Calculated properties

| Formula | Case | Theory | Remark | Quadrupole coupling C_Q of ⁷¹Ga [MHz] |
|---|---|---|---|---|
| amorphous InGaZnO$_4$ cooled from the melt at 3 K/ps | Ga atom (bonded to 5 O at 1.89 to 1.98 Å), undefected host, quenched structure no. 7 | LAK on r2SCAN geometries | such values missed their lab check; a learned potential made the glass | -14.7 |